Calculated properties

Task: estimate the HSE result for Pd7InSb2 (I4/mmm) (remark: doubtful: it includes the strain energy of another functional's geometry).
Answer: E_f -0.63 eV atom⁻¹

Q: What does HSE give for AuSn5Sb4 (I4/mmm)?
A: The density of states N(E) averaged over approximately EF ± 0.2 eV is 0.460 states/eV per atom.

Q: What does HISS give for Pd4Ni2Ge2Si (Amm2)?
A: The density of states N(E) averaged over approximately EF ± 0.2 eV is 0.179 states/eV per atom.

Q: What does GGA-PBEsol give for a (11-20)-oriented surface of OsTlO3 (R-3) (10.7-Å-thick slab)?
A: The CBM depth below vacuum is 4.18 eV.